{"compound": "Ta3NbW4", "space_group": "Pmmm", "method": "LDA", "N(E) within ~0.4 eV of EF [states/eV per atom]": 0.670, "Ta3W5–Ta3Nb5 mixing energy (Pmmm endmembers as reference) [meV per atom]": -13.15}
{"compound": "As1 Nb2 P1", "space_group": "Imm2", "system": "(010) surface, 8.5 Å thin film", "method": "GGA-PBEsol", "average distance from each atom to its closest neighbor [Å]": 2.506, "slab thickness between the outermost nuclei [Å]": 7.031, "closest atom–atom distance [Å]": 2.450}